α-cristobalite SiO2(101) with a single-silanol density of 4.9 nm⁻², reaction Ta-O-H* + InMe3 → Ta-O-InMe2* + CH4 (next cycle's ligand exchange; following O-H* + TaCl5 → O-TaCl4* + HCl and then O-TaCl4* + H2O → O-TaCl3(OH)* + HCl and then O-TaCl3(OH)* + H2O → O-TaCl2(OH)2* + HCl and then O-TaCl2(OH)2* + H2O → O-TaCl(OH)3* + HCl and then O-TaCl(OH)3* + H2O → O-Ta(OH)4* + HCl; the grafted Ta is bonded to one O and one OH of the surface), simulation cell of area 1.63 nm² | rev-vdW-DF2//r²SCAN+rVV10 (remark: not checked against measurements) | adsorption energy before reaction (negative if bound) -0.88 eV | reaction energy (from the separated reactants to the separated products) -1.97 eV | reaction energy (from the separated reactants to the adsorbed products, before desorption) -2.06 eV | desorption energy of the gaseous product 0.09 eV
H-terminated Ge(001)-(2×1), reaction AsH3(g) + H* → AsH2* + H2(g) (exchange with a surface group; the two bonds swap partners) at a surface Ge atom, surface supercell of 2.56 nm² | rev-vdW-DF2//r²SCAN+rVV10 (remark: not checked against measurements) | adsorption energy before reaction (negative if bound) -0.19 eV | reaction energy (from the separated reactants to the separated products) -0.56 eV | reaction energy (from the separated reactants to the adsorbed products, before desorption) -0.59 eV | desorption energy of the gaseous product 0.03 eV
(100) silicon with a 2×1 dimer reconstruction and every dimer atom singly Cl-terminated, etch step (*O)2(*SiCl)SiCl + Cl2(g) → (*O)2SiCl2 + *SiCl2 (Cl2 breaking the Si-Si dimer bond; O inserted in two of its back bonds), in-plane cell area of 1.18 nm² | HSE06-D3(BJ)//r²SCAN+rVV10 with a CCSD(T) cluster correction (remark: not checked against measurements) | adsorption energy before reaction (negative if bound) -0.16 eV | reaction energy (from the separated reactants to the product) -2.92 eV